Simulation summary

TPSS gives orthorhombic WIn2PO8 (Cmmm, No. 65) (remark: doubtful: it includes the strain energy of another functional's geometry) an E_form of -1.68 eV per atom.

HSE06 gives triclinic Cd5STeSe3 (P1, No. 1) a V/N of 29.4 A^3/atom.

HISS predicts that Sr2ZnCuO4 (Amm2) has a V/N of 13.5 A^3/atom.

PBEsol predicts that orthorhombic Sc2In3AlN6 (Cmmm, No. 65) has an E_form of -0.71 eV per atom.

r2SCAN predicts that scheelite-type LuVO4 has a calculated density of 7.047 g/cm3, a nearest-neighbor distance averaged over all atoms of 1.825 Å, a unit cell dimension a of 4.983 Å, a c-axis length of 11.01 Å and a ⟨dNN⟩ (Lu site, 8-fold coordination) of 2.324 Å. As measured, LuVO4 (zircon type, I41/amd) has a density of 6.23 g/cm³.

mTASK gives monoclinic Ba4RhAsBrCl (P2/m, No. 10) a calculated minimum direct energy gap of 2.042 eV.

PBEsol predicts that ZrAgAl (I4mm) has a V/N of 17.8 A^3/atom.

PET-OMat-S (machine-learned potential) predicts that Co3Pt3Ni2 (Fmmm) has a G_VRH of 100.8 GPa, a Hill-averaged Young's modulus of 257.2 GPa, an ω_max(Γ) of the simulation cell of 252.9 cm^-1, a νH of 0.275, a longitudinal wave speed cL in a polycrystal of 4.784 km s⁻¹ and a transverse elastic wave velocity in the polycrystal of 2.664 km s⁻¹.

PBEsol predicts that cubic MgYPdAg (F-43m, No. 216) (remark: without LO-TO splitting) has an ω_max(Γ) of 222 cm^-1.

mBEEF gives hexagonal K2CdHgSb2 (P-6m2, No. 187) an E_form of -0.50 eV per atom.

HSE06 gives rhombohedral In3Al2P4As (R3m, No. 160) (remark: doubtful: it includes the strain energy of another functional's geometry) an E_form of -0.46 eV per atom.

PBEsol predicts that rhombohedral GaSnO2 (R-3m, No. 166) (remark: doubtful) has an unscreened plasma frequency along c of 1.941 eV and a (ρλ)_c of 140.4 10⁻¹⁶ Ω m².